First-principles data

DD-RSH-CAM run on paraguanajuatite (bismuth triselenide), Fe interstitial (Feᵢ) (remark: this charge state isn't settled) finished: nearest-neighbour Fe–Se distance, charge state +2 = 2.70 Å
HSE06 on r2SCAN+rVV10 geometries run on Pca2₁ ZrO₂ with Sr on 3.12% and W on 3.12% of the cation sites, σ = 0, Zr₃₀SrWO₆₄ SQS (one configuration), homogeneous P reversal through Pbcm, O anions traversing the metal planes (remark: not checked against measurements) finished: energy barrier for polarization reversal = 158.2 meV per formula unit
LAK ΔSCF on r2SCAN geometries run on amorphous In-Ga-Zn-O (In:Ga:Zn = 2:1:2), O atom (neighbours Ga at 1.87 Å (which has 4 O), Zn at 2.01 Å (5 O), In at 2.16 Å (5 O); 2.61 Å from the defect) at interstitial H (charge -1; as H on metal; nearest metals Zn at 1.6 Å, Ga at 1.8 Å, In at 2.8 Å, In at 3.1 Å and In at 3.3 Å) (remark: not checked against measurements; a learned potential made the glass; usually not the lowest form at this charge; without the cell's charged background, about 0.2 eV higher per unit of positive charge) finished: XPS chemical shift ΔEb of the O 1s level relative to its mean in the defect-free film = -0.82 eV
r2SCAN on r2SCAN+rVV10 geometries run on OCH₃-terminated α-cristobalite SiO₂(101) (4.9 OCH₃/nm²), surface C atom (bonded to 3 H, and to Cl of the adsorbate; 0.4 Å above the adsorbate-free surface's top heavy atom) beside reacted SiCl4 (split into Cl3Si (on O) and CH3Cl (with CH3 from the slab, with no bond to the surface)), at a coverage of 0.61/nm² (remark: other products may be lower) finished: net Bader charge of the carbon atom in the ground state = 0.09 e, Bader atomic charge q(C) in the core-hole final state, hole charge counted = -0.87 e
r2SCAN on r2SCAN+rVV10 geometries run on adsorbate-free CoSi₂(111) cut to expose an intact Si-Co-Si sandwich layer, Mo atom (bonded to 6 F) of intact adsorbed MoF6, at a coverage of 0.91/nm² (remark: partly dissociated, with a bond stretched by over 18%; at best metastable, as a reacted form is lower) finished: net Bader charge of the molybdenum atom in the ground state = 2.39 e, Bader atomic charge q(Mo) in the core-hole final state, hole charge counted = 2.19 e, site-resolved Mo spin moment in the electronic ground state = 1.77 μ_B, Mo local magnetic moment (spin part, with core hole) = 2.32 μ_B, Bader electrons gained by the adsorbate upon core-hole creation (overestimates the charge transfer) = 0.99
PW6B95-D3(BJ)//ωB97X-D3(BJ) run on intermediate of the gas-phase ligand exchange V(N(CH3)2)4 + AlH3 → VH(N(CH3)2)3 + AlH2(N(CH3)2), spin doublet, holding both the reactant bond and the product bond (remark: not checked against measurements) finished: enthalpy at 298 K with respect to the infinitely separated reactants = -146.4 kJ/mol
optB86b-vdW on r2SCAN geometries run on Al [Fm-3m], Na migration by the vacancy mechanism, on Al's site, paired with a vacancy of Al (remark: not checked against measurements) finished: barrier to long-range 3D migration = 0.52 eV, E_saddle,max (solute hops) − E_min (solute–vacancy pair) = 0.20 eV, solute–vacancy binding enthalpy at 0 K (positive when the pair is bound) = 0.03 eV
G0W0@ωB97X-D3(BJ)//ωB97X-D3(BJ) run on gaseous Si(tBu)Cl2, name: (tert-butyl)dichlorosilicon (remark: not checked against measurements) finished: ionisation energy of occupied level 13, counted from the highest, degenerate levels grouped = 15.5 eV, ionisation energy of occupied level 14, counted from the highest, degenerate levels grouped = 15.6 eV, ionisation energy of occupied level 15, counted from the highest, degenerate levels grouped = 16.9 eV, ionisation energy of occupied level 16, counted from the highest, degenerate levels grouped = 19.0 eV, ionisation energy of occupied level 17, counted from the highest, degenerate levels grouped = 22.6 eV, ionisation energy of occupied level 18, counted from the highest, degenerate levels grouped = 25.0 eV
HSE06 ΔSCF on r2SCAN geometries run on amorphous In-Ga-Zn-O (In:Ga:Zn = 1:2:1), In atom (neighbours O at 2.11, 2.11, 2.12, 2.14, 2.20 and 2.38 Å; nearest metal Zn at 3.03 Å), no defects, quench #7 (remark: not checked against measurements; a learned potential made the glass) finished: XPS chemical shift ΔEb of the In 3d level relative to its mean in the defect-free film = -0.40 eV
PBEsol on r2SCAN geometries run on Zr atom dissolved interstitially in amorphous Pd₈₀Si₂₀, geometry-optimized from the largest cavities, site average (remark: the same calculation in r2SCAN missed its lab check; a learned potential made the glass; other atoms move most in some hops; single hops understate the barrier to diffusion) finished: activation energy of the lowest-barrier elementary jump = 0.95 eV
RPBE-D3//r2SCAN+rVV10 run on clean monoclinic ZrO₂(-111) substrate after CH₃F adsorption, adsorbed as the whole molecule, 0.75 per square nanometre (remark: not checked against measurements) finished: adsorbate binding energy Eb (more negative = stronger binding) = -0.48 eV
r2SCAN+rVV10 run on bare Co(0001), band of the symmetric Co-Cl stretch of Cl bonded to three Co (mixed with the motion of the slab's own bonds; one mode per cell) at the reacting site after the step HfCl4 → HfCl3* + Cl*, 0.8 nm² cell (remark: such values missed their lab check in r2SCAN+rVV10; the product may have lower forms) finished: harm. freq. = 311 cm⁻¹
r2SCAN+rVV10 run on O diffusion along the coincidence interface of Mo(110) with two sheets of graphene, coincidence lattice of 16:22 surface meshes, azimuthal rotation 6.2°, graphene strained by -0.1% and -2.6% (remark: the same calculation in r2SCAN missed its lab check; an idealized interface) finished: oxygen interstitial migration energy in the [-111] direction = 1.79 eV, oxygen interstitial migration energy in the [1-12] direction = 1.79 eV
RPBE ΔSCF on r2SCAN+rVV10 geometries run on W(110) (clean surface), surface W atom (bonded to H and 10 W, and to C and Al of the adsorbate; 0.1 Å above the adsorbate-free surface's top heavy atom) beside intact adsorbed AlMe3, at a coverage of 0.88/nm² (remark: its lab check passed, but had no case like this; at best metastable, as a reacted form is lower) finished: BE(W 4f7/2) relative to the Fermi edge with single-line experimental calibration = 31.28 eV, W 4f7/2 BE shift from the substrate signal = -0.12 eV
LAK on r2SCAN geometries run on amorphous Ga-Zn oxide (Ga:Zn = 1:5), O atom (bonded to 1 Ga and 2 Zn; to 1 Ga and 3 Zn without the defect; 2.64 Å from the defect) at an O vacancy holding one H (charge -1; as H on metal; the missing O was bonded to 4 Zn; nearest metals Zn at 1.6 Å, Zn at 1.8 Å, Zn at 2.1 Å, Zn at 2.3 Å and Zn at 3.1 Å) (remark: such values missed their lab check; a learned potential made the glass; it may ionize in a larger cell; metals trap two of the electrons, and in HSE06 such forms are almost never as stable as charge +1) finished: NQCC C_Q for ¹⁷O = 4.26 MHz
DFT-r2SCAN run on zirconium diboride [P6/mmm], vacancy-assisted vanadium migration, substitutional on the Zr site, paired with V_Zr finished: Q_Bader(V), lowest-energy state = 1.24 e, magnetic moment of V in the lowest-energy state = 0 μ_B, ΔV_rel (ground state) = -10.6 Å³, minimum V-B distance in the ground state = 2.49 Å, minimum V-Zr distance in the ground state = 3.14 Å